Simulation summary

thallium copper selenide (TlCu3Se2) (No. 12), -1.5% biaxial strain in the (001) plane / HSE06 hybrid DFT / theoretical minimum vertical band gap 1.038 eV / strain-induced change in total energy 1.623 meV per atom / average in-plane normal stress (+ tensile, − compressive) -0.874 GPa
PbCd2ZnSe4 (Pm), Pm order with 62% unlike pairs / DFT (PBEsol) / volume per atom 27.7 Å³ per atom
barium iron niobium oxide (Ba2FeNbO6) (No. 123), P4/mmm order with 33% unlike pairs / r2SCAN meta-GGA / ρ_calc 6.414 g/cm³ / mean nearest-neighbor separation 2.149 Å
C6H6S6 (No. 14), at 6 GPa / HISS / effective mass of electrons 1.30 mₑ